Simulation summary

Sc5NbN4 [C2/m, monoclinic] | r²SCAN | elastic shear modulus: 111 GPa | elastic modulus: 269 GPa
CuAgZn2 [Fm-3m, cubic], (1 0 0) slab | r²SCAN | work function: 4.30 eV
HfZr2O [Pnna, orthorhombic] | r²SCAN+rVV10, with independent particles | optical constant k of the film at 193 nm: 1.91 | film RI at 193 nm: 1.44 | thickness for OD 3 at 193 nm: 57 nm
PrAg2Si2 [I4/mmm] | r²SCAN | incompressibility: 101 GPa
LiZn2AlSe4 [I-42m], temperature: 300, mass of: Al, mass: 112.0 | Boltzmann equation in r²SCAN, with Al's mass set to 112 | off-diagonal share of the phonon thermal conductivity at room temperature from r2SCAN Boltzmann transport with one atomic species assigned a different mass: 0.78 % | four-phonon scattering fraction for heat-carrying modes at room temperature from the Boltzmann transport equation with r2SCAN and an altered atomic mass for one element: 13.5 % | mean free path above which phonons carry half of the heat at room temperature (Boltzmann transport equation, r²SCAN, altered mass for one element): 155.6 nm | r2SCAN phonon thermal conductivity in the a direction at room temperature from Boltzmann transport theory with one element's mass artificially altered: 10.46 W/m·K | b-axis lattice thermal conductivity at room temperature (BTE, r2SCAN) with the atomic mass of one element changed: 10.46 W/m·K | lattice thermal conductivity along the c axis at room temperature (BTE, r2SCAN, one element's mass modified): 11.95 W/m·K
scheelite-type YAsO4 | a fit to the RPA's screening (on r²SCAN's bands) | screening wavenumber: 1.48 Å⁻¹
pyrochlore Mn2In2O7 | r²SCAN | elastic shear modulus: 109 GPa | elastic modulus: 281 GPa
ThRhSn [P-62m, hexagonal] | anisotropic Eliashberg theory in r²SCAN | superconducting transition temperature from anisotropic Eliashberg theory with the r2SCAN functional: 0.0 K
MgCd2Se3 [Imm2, orthorhombic] | HSE06, with r²SCAN's spin-orbit correction | theoretical photodiode Eg: 2.06 eV
Zr4RhGa [P4/mcc, tetragonal] | r²SCAN | net magnetic moment μ: 0.00 Bohr magnetons per atom
CaPdIn2 [Cmcm, orthorhombic] | r²SCAN | net magnetic moment μ: 0.00 Bohr magnetons per atom
Sc2TiN3 [P-3m1, trigonal], spin-orbit: if heavy | r²SCAN | Allen-Dynes logarithmic average frequency ωln (r2SCAN, any SOC correction included): 40.0 meV | clean-limit London penetration depth (r2SCAN, with any spin-orbit correction): 53 nm | intrinsic coherence length ξ0 (r²SCAN, SOC-corrected where applicable): 1668 nm | λep⟨(ħω)²⟩ in r²SCAN, including any correction for spin–orbit coupling: 822 meV² | superconducting thermodynamic critical field Bc at T = 0 K: 3 mT
Cd5OS4 [Cmc2_1, orthorhombic] | r²SCAN | high-frequency dielectric constant: 5.60
Sc3TiN4 [Cmmm] | r²SCAN | crystal density: 4.59 g cm⁻³ | ΔE vs. competing phases: 3 meV per atom | cohesion energy: 6.61 eV atom⁻¹ | total DOS at the Fermi energy: 0.17 per eV per atom
Rh6Sn3B2Bi2 [P-62m] | r²SCAN | volume: 16.9 Å^3/atom
Ti5Re4Al [R-3m, rhombohedral] | r²SCAN | elastic shear modulus: 79 GPa | elastic modulus: 211 GPa